DFT results

hydroxylated m-HfO<sub>2</sub>(-111) with terminal and bridging OH coverages of 2.3 and 2.3 nm⁻², surface Hf atom (bonded to 6 O, and to F of the adsorbate; 1.5 Å below the adsorbate-free surface's top heavy atom; one of 3 alike) beside the adsorbed product of the step O-H* + MoF6 → O-MoF5* + HF, areal coverage of 0.76 per square nanometer; HSE06 ΔSCF on r2SCAN+rVV10 geometries (remark: its lab check passed, but had no case like this; the product may have lower forms; less sure for a transition metal in a compound); core-level Hf 4f7/2 binding-energy shift (relative to the substrate's own line) 0.38 eV